First-principles data

DFT-PBEsol run on Sc₆O₆SeS₂ in P3̄1m finished: arithmetic mean of the Voigt and Reuss shear moduli = 76.38 GPa, E_VRH = 194.8 GPa, second-order elastic constant C11 = 235.7 GPa, second-order elastic constant C12 = 104.0 GPa, second-order elastic constant C13 = 94.64 GPa
DFT-PBEsol run on B2 PdIn, under biaxial strain of +1.5% in the (111) plane (remark: doubtful) finished: strain-induced change in total energy = 3.981 meV per atom
DFT (LDA) run on TiNb₃Co₇Cu in R3m, -4.5% strain applied along the [112̄0] axis finished: D(E) averaged from about 0.4 eV below to about 0.4 eV above E_F = 1.415 states/eV per atom
r²SCAN+D3(BJ) run on Zr₄SnS₁₀ in C2/m finished: electron band mass = 0.65 mₑ
DFT-PBEsol run on defect chalcopyrite cobalt thiogallate, uud state finished: largest atomic spin magnetic moment = 2.106 μB, ΔE with respect to the parallel-spin start = -9.968 meV per Co atom
DFT-r2SCAN run on Sc₂NaAgTe₄ in Ima2 finished: hole eff. mass (directional harmonic avg.) = 0.504 mₑ
DFT-PBEsol run on Tl₅Br₄I in C2/m, under biaxial strain of +3% in the (001) plane finished: computed minimum direct band gap = 1.881 eV
DFT-PBEsol run on TaMo₂N₃ in R32 finished: computed bandgap energy = 0.0 eV
optB88-vdW run on α-tetrathiafulvalene (C₆H₄S₄) finished: hole eff. mass (directional harmonic avg.) = 2.177 mₑ
Stillinger-Weber (force field) run on Zn4SeTe2S in Cm, +0.8% uniaxial strain along [001] finished: strain-induced change in total energy = 0.418 meV per atom, uniaxial stress (+ tensile, − compressive) = 0.685 GPa
DFT-PBEsol run on Cd₂ScBiO₆ in R3 finished: electron band mass = 0.24 mₑ
DFT-r2SCAN run on chromium diarsenide (CrAs₂) in Pa3̄ finished: cell volume per atom = 19 Å^3/atom
r²SCAN+D3(BJ) run on zinc selenate (ZnSeO₄) in I4₁/a, +0.75% strain applied along the [100] axis finished: cell volume per atom = 11 Å^3/atom
DFT-PBEsol run on Hf₂Ti₂Hg₂AlGa in Pmm2 finished: formation energy from the elements = -0.3 eV per atom
DFT-PBEsol run on TaCo in Pm3̄m, under biaxial strain of -2% in the (001) plane (remark: not the ground state) finished: volumetric mass density = 14.23 g/cm³, average nearest-neighbor distance = 2.631 Å, shortest bond length from Ta to its first coordination sphere = 2.631 Å, first-shell Ta bond distance (max.) = 2.631 Å, (001) out-of-plane strain = 4.000 %
DFT-HSE06 run on Mg₅BeNiO₈ in Immm finished: computed minimum direct band gap = 3.557 eV
DFT-HSE06 run on MgZnGeSiAs₄ in I4̄, +2.4% strain applied along the [110] axis finished: computed bandgap energy = 1.6 eV
DFT-r2SCAN run on Pd₃Cu₇ in C2/m, -1.2% strain applied along the [001] axis finished: lattice parameter a = 13.29 Å, lattice constant b = 3.775 Å, lattice constant c = 5.136 Å, volumetric mass density = 10.13 g/cm³, average nearest-neighbor distance = 2.545 Å, shortest bond length from Cu to its first coordination sphere = 2.528 Å
DFT-PBEsol run on Fe₅Ga₂Si in I4/mmm finished: computed bandgap energy = 0.0 eV
MS1 run on CdMg2ZnTe4 in Pmm2 finished: cell volume per atom = 33 Å^3/atom
DFT-HSE06 run on La₁₀Ag₈ZnAu in I4/mmm (remark: doubtful: it includes the strain energy of another functional's geometry) finished: formation energy from the elements = -0.3 eV per atom
SCAN+rVV10 run on ZrW₂C₂ in Immm finished: computed bandgap energy = 0.0 eV
GW (G₀W₀@r²SCAN) run on orthorhombic Bi2Se3 in Pnma, +1.5% biaxial strain in the (001) plane, other dimensions held (remark: doubtful: the step to a band edge, which was taken from another method's bands, may not hold here) finished: computed minimum direct band gap = 1.474 eV; vs experiment: unstrained Bi2Se3 (tetradymite, R-3m): band gap = 0.27 eV (298 K)
DFT-PBEsol run on CoIrGeSi3 in R3m finished: second-order elastic constant C33 = 203.3 GPa, second-order elastic constant C44 = 69.73 GPa, Voigt-Reuss-Hill Poisson ratio ν_VRH = 0.374, polycrystalline P-wave velocity = 5.415 km s⁻¹, polycrystalline shear wave velocity = 2.426 km s⁻¹, Debye temperature from elastic wave velocities = 335.4 K
DFT-r2SCAN run on RaPbCl₆ in R3̄ (remark: doubtful) finished: hole eff. mass (directional harmonic avg.) = 2.110 mₑ
DFT-PBEsol run on ZnSiSbAs in I2₁2₁2₁ finished: formation energy from the elements = 0.0 eV per atom
DFT (LDA) run on Pd₅S₅O₃ in Cm (remark: doubtful: it includes the strain energy of another functional's geometry) finished: formation energy from the elements = -0.4 eV per atom
Stillinger-Weber (force field) run on WSSe, atomically thin sheet finished: average in-plane Young's modulus of the sheet = 122.0 N/m
DFT-r2SCAN run on CdSc₂CSn in P4/mmm finished: cell volume per atom = 19 Å^3/atom
DFT-PBEsol run on Ta₂NbB₄ in Immm finished: D(E) averaged from about 0.2 eV below to about 0.2 eV above E_F = 0.274 states/eV per atom
PBEsol+SOC run on CoNi₂Cu₂Al₅ in P4mm finished: D(E) averaged from about 0.2 eV below to about 0.2 eV above E_F = 0.345 states/eV per atom, largest atomic spin magnetic moment = 0.472 μB, largest orbital moment magnitude on any atom = 0.022 μB
DFT-PBEsol run on RuInO₄ in P2₁/c, under biaxial strain of -1.5% in the (001) plane finished: D(E) averaged from about 0.4 eV below to about 0.4 eV above E_F = 0.613 states/eV per atom, electron spin polarization in an energy window around E_F = -4.80 %, largest atomic spin magnetic moment = 0.528 μB